First-principles data

[ωB97M-V//PBE0-D3(BJ)] gas-phase reaction Ru(CO)4(SMe2) → Ru(CO)4 + Me2S (remark: this method missed its lab check): BDE_298 = 105.8 kJ/mol, Gibbs free energy of reaction at 298 K and 1 bar = 55 kJ/mol, Gibbs free energy of reaction at 500 K and 1 bar = 18 kJ/mol, Gibbs free energy of reaction at 700 K and 1 bar = -18 kJ/mol
[ωB97M(2)//PBE0-D3(BJ)] the gas-phase reaction Ga(SH)3 → Ga(SH)2 + SH (remark: not checked against measurements): BDE_298 = 343.0 kJ/mol
[ωB97M(2)//PBE0-D3(BJ)] gas-phase reaction Co(MeCp)(cod) → Co(MeCp) + cod, cod: 1,5-cyclooctadiene (remark: not checked against measurements; far from the other functionals): BDE_298 = 454.2 kJ/mol
[ωB97M(2)//PBE0-D3(BJ)] gas-phase reaction SiCl2(OMe2) → SiCl2 + Me2O (remark: not checked against measurements): BDE_298 = 65.8 kJ/mol
[PBE0-D3(BJ)] gas-phase reaction AlCl(NMe2)2 → AlCl(NMe2) + NMe2 (remark: not checked against measurements): BDE_298 = 357.8 kJ/mol, entropy change of the reaction at 298 K and 1 bar = 193 J/(mol K)
[r2SCAN-D4//PBE0-D3(BJ)] gas-phase reaction SiCl4(C2H4) → SiCl4 + C2H4 (remark: not checked against measurements; a ligand is only loosely held): BDE_298 = 3.8 kJ/mol
[ωB97M-V//PBE0-D3(BJ)] gas-phase reaction MoEtCl5 → MoCl5 + Et (remark: unsure, as CCSD(T) disagrees): BDE_298 = 38.9 kJ/mol, Gibbs free energy of reaction at 298 K and 1 bar = -17 kJ/mol, Gibbs free energy of reaction at 500 K and 1 bar = -56 kJ/mol, Gibbs free energy of reaction at 700 K and 1 bar = -94 kJ/mol
[CCSD(T)//PBE0-D3(BJ)] gas-phase reaction SnMeF3 → SnMeF2 + F: BDE_298 = 479.3 kJ/mol
[r2SCAN-D4//PBE0-D3(BJ)] gas-phase reaction Al(NMe2)2(OiPr) → Al(NMe2)(OiPr) + NMe2 (remark: not checked against measurements): BDE_298 = 348.0 kJ/mol
[r2SCAN-D4//PBE0-D3(BJ)] gas-phase reaction RhCp(CO)(SMe2) → RhCp(CO) + Me2S (remark: not checked against measurements; the program warned about an electronic state; a ground state's spin is unsure): BDE_298 = 183.0 kJ/mol
[CCSD(T)//PBE0-D3(BJ)] the gas-phase reaction ScCl3(thf) → ScCl3 + THF, thf: tetrahydrofuran (remark: not checked against measurements): BDE_298 = 173.7 kJ/mol
[PBE0-D3(BJ)] gas-phase reaction GeH3F → GeH3 + F: BDE_298 = 507.3 kJ/mol, entropy change of the reaction at 298 K and 1 bar = 136 J/(mol K)
[ωB97M(2)//PBE0-D3(BJ)] gas-phase reaction SeCl2 → SeCl + Cl: BDE_298 = 242.2 kJ/mol
[ωB97M(2)//PBE0-D3(BJ)] gas-phase reaction Si(NMe2)3(hmds) → Si(NMe2)3 + hmds, hmds: bis(trimethylsilyl)amido (remark: not checked against measurements): BDE_298 = 483.5 kJ/mol
[PBE0-D3(BJ)] gas-phase reaction MgEt2 → MgEt + Et (remark: not checked against measurements): BDE_298 = 211.8 kJ/mol, entropy change of the reaction at 298 K and 1 bar = 170 J/(mol K)
[r2SCAN-D4//PBE0-D3(BJ)] gas-phase reaction Si(NMe2)(OH)3 → Si(OH)3 + NMe2 (remark: not checked against measurements): BDE_298 = 387.9 kJ/mol
[ωB97M(2)//PBE0-D3(BJ)] gas-phase reaction BeI2 → BeI + I (remark: not checked against measurements): BDE_298 = 382.2 kJ/mol
[CCSD(T)//PBE0-D3(BJ)] gas-phase reaction InMe2(SiH3) → InMe(SiH3) + Me (remark: not checked against measurements): BDE_298 = 260.7 kJ/mol
[ωB97M(2)//PBE0-D3(BJ)] gas-phase reaction Si(NMe2)3(OiPr) → Si(NMe2)2(OiPr) + NMe2 (remark: not checked against measurements): BDE_298 = 426.0 kJ/mol
[CCSD(T)//PBE0-D3(BJ)] gas-phase reaction GeCl2(OiPr)2 → GeCl2(OiPr) + OiPr (remark: not checked against measurements): BDE_298 = 386.4 kJ/mol
[PBE0-D3(BJ)] gas-phase reaction GaCl2(dmae) → GaCl2 + dmae, dmae: 2-dimethylaminoethoxo (remark: not checked against measurements): BDE_298 = 436.2 kJ/mol, entropy change of the reaction at 298 K and 1 bar = 212 J/(mol K)
[ωB97M-V//PBE0-D3(BJ)] gas-phase reaction Zr(NMe2)4(C2H4) → Zr(NMe2)4 + C2H4 (remark: not checked against measurements; a ligand is only loosely held): BDE_298 = 12.9 kJ/mol, Gibbs free energy of reaction at 298 K and 1 bar = -24 kJ/mol, Gibbs free energy of reaction at 500 K and 1 bar = -52 kJ/mol, Gibbs free energy of reaction at 700 K and 1 bar = -80 kJ/mol
[r2SCAN-D4//PBE0-D3(BJ)] the gas-phase reaction BCl3(CO) → BCl3 + CO (remark: this method missed its lab check): BDE_298 = 2.8 kJ/mol
[PBE0-D3(BJ)] the gas-phase reaction TiCl(NMe2)3 → TiCl(NMe2)2 + NMe2 (remark: not checked against measurements): BDE_298 = 315.6 kJ/mol, entropy change of the reaction at 298 K and 1 bar = 208 J/(mol K)